{"formula": "baddeleyite (zirconia)", "case": "Ga_Zr–Sc_Zr center, charge -1, spin 1/2, about C1 symmetry, nucleus: Zr with 7 O at 2.05 to 2.27 Å, 3.68 Å from the atom with the most spin", "xc": "DD-PBE0 on HSE06 geometries", "remark": "this charge is never the stable one; the isotropic part lacks core polarization", "axial ⁹¹Zr hyperfine coupling b (A∥ = a + 2b) [MHz]": -0.13}
{"formula": "HZO", "sg": "No. 7", "case": "C_O–N_O center, polar orthorhombic phase, Hf and Zr in alternate (001) planes, charge 0, spin 1/2, on the O site with 2 Hf and 2 Zr at a mean 2.19 Å and the O site with 2 Hf and 2 Zr at a mean 2.19 Å, about C1 symmetry, nucleus: Zr with 6 O at 2.01 to 2.77 Å, 1 N at 2.17 Å and 1 C at 2.20 Å, 2.2 Å from the atom with the most spin", "xc": "r²SCAN on HSE06 geometries", "remark": "the isotropic part lacks core polarization; in a test radical the isotropic part was over 25% off the all-electron value", "axial ⁹¹Zr hyperfine coupling b (A∥ = a + 2b) [MHz]": -0.61}